Computed values

With GGA-PBE, we obtain for bismuth monotelluride (BiTe) (R-3m) ((0001)-plane biaxial strain: +1%) a lattice strain perpendicular to the (0001) planes of -1.529 %.

Calculations on cubic zirconium(II) oxide with PET-OMat-S (machine-learned potential) yield an elastic constant C11 of 420.2 GPa, an elastic constant C12 of 81.99 GPa and an elastic constant C44 of -38.62 GPa.

With GGA-PBE, we obtain for YbTe (Fm-3m) a density of 7.803 g/cm3.

With DFT-LDA, we obtain for Cs4TiSnCl12 (P4/mmm) (at 0.5 gigapascals) an electron effective mass m* of 2.42 m₀.

With GGA-PBEsol, we obtain for InGa2Al3N6 (P3m1) (-2% [0001] uniaxial strain) an energy difference ΔE with respect to the unstrained lattice of 4.560 meV atom⁻¹ and a stress along the uniaxial loading direction (positive for tension) of -6.096 GPa.

Calculations on InGaSSe (P-6m2) (+1.5% equibiaxial strain in (0001), other strain components zero) with PBE+D3(BJ) yield a mean NN distance of 2.525 Å, a min. In–1NN distance of 2.624 Å and a longest In bond length in the first coordination shell of 2.787 Å.

With HSE06@PBE, we obtain for PbZnSSe (P3m1) (+3% uniaxial strain along [0001], other dimensions held) a computed lowest direct band-gap energy E_dir of 1.192 eV.

With GGA-PBEsol, we obtain for SiC3 (Imm2) (+3% [100] uniaxial strain) a harmonic mean of the directional hole effective masses of 0.526 m₀, an energy difference ΔE with respect to the unstrained lattice of 13.25 meV atom⁻¹ and a stress along the uniaxial loading direction (positive for tension) of 17.25 GPa.

With r2SCAN meta-GGA, we obtain for KLaTiO4 (P4/nmm) (-1.6% biaxial strain in the (001) plane) a harmonic mean of the directional hole effective masses of 4.183 m₀, an energy difference ΔE with respect to the unstrained lattice of 4.212 meV atom⁻¹ and an average in-plane normal stress (+ tensile, − compressive) of -2.851 GPa.

Calculations on PtNiGe2 (Pmc21) with revTPSS yield a density of states within about 0.2 eV of the Fermi energy of 0.280 states/eV per atom.

With HSE06 hybrid DFT, we obtain for Y2TaNbO8 (C2) (+0.75% [001] uniaxial strain) a computed bandgap energy of 5.2 eV.

With r2SCAN meta-GGA, we obtain for wurtzite HgTe (P63mc) a ΔEf of -0.2 eV atom⁻¹. In the lab, HgTe (F-43m) shows a formation enthalpy of -7.6 kcal/mol, or -0.165 eV/atom (298 K).